Calculated properties

Task: estimate the HSE result for a C atom (bonded to 1 O at 1.46 Å and 3 Si at 1.82 to 1.93 Å; 2.6 Å from the defect's centre; 0.8 Å into the 4H-SiC from the interface) at N on C's site with added H (charge +2; 0.5 Å into the 4H-SiC from the interface) in a stack of SiO2 on a 4H-SiC(11-20) substrate (remark: one small model of the interface).
Answer: intrinsic-atomic-orbital (IAO) charge of C (ground state) -0.62 e